Q: What does WC give for VCr2Mn (F-43m, cubic) (remark: doubtful)?
A: The magnetization M is 0.02 μB/atom.

Q: What does DFT (r2SCAN) give for Ir6NiGa5 (Immm, orthorhombic)?
A: The magnetization M is 0.13 μB/atom.

Task: estimate the DFT (PBEsol) result for the copper(II) tantalate (100) surface (P-1, triclinic) (film 7.3 angstroms in thickness) (remark: not the ground state).
Answer: magnetization M 0.11 μB/atom

Q: What does HISS give for the Mn2AlSi (110) surface (P4/mmm, tetragonal) (film 4.1 angstroms in thickness)?
A: The magnetization M is 1.88 μB/atom.

Task: estimate the DFT (PBEsol) result for the (10-10) surface of GdPdIn (P-62m) (6.6 Å film).
Answer: magnetization M 2.44 μB/atom

Task: estimate the DFT (PBEsol) result for Ti2Fe3Pt4 (C2/m, monoclinic).
Answer: magnetization M 0.83 μB/atom

Task: estimate the SCAN result for Mo2CrPdN (P4/mmm, tetragonal) (remark: doubtful).
Answer: magnetization M 0.20 μB/atom

Q: What does HSE03 give for the RuFeIr4 (110) surface (Pmmm, orthorhombic) (film 6.5 angstroms in thickness)?
A: The magnetization M is 0.61 μB/atom.